Computed values

Compound	Space group	Functional	Result	observed
NaLi₅B₂N₄	P-1, triclinic	hybrid DFT (HSE06)	computed smallest direct gap 4.49 eV; volumetric mass density 1.83 g cm⁻³	-
LuHfO3F	P21	hybrid DFT (HSE06)	computed smallest direct gap 6.27 eV; volumetric mass density 9.75 g cm⁻³; decomposition energy (negative if stable) 62 meV per atom	-
AgHgSBr	Pmma, orthorhombic	HSE06+D3	computed smallest direct gap 2.72 eV; volumetric mass density 6.74 g cm⁻³	AgHgSBr (orthorhombic): density 6.59 g/cm³ (X-ray density)
Ag₅AsS₄Br₂	Amm2, orthorhombic	hybrid DFT (HSE06)	computed smallest direct gap 2.03 eV	-